First-principles data

- rhombohedral Al8PAs3Sb4 [R3m]: PBEsol bulk modulus B 62 GPa
- trigonal DyCa2O3 [P-3m1]: MACE-MPA-0 (machine-learned potential) bulk modulus B 106 GPa
- triclinic Sn2Ag4S2Te3Se [P1]: PET-OMat-S (machine-learned potential) bulk modulus B 40 GPa
- tetragonal K2Cs2OI2 [I4/mmm]: PBEsol bulk modulus B 13 GPa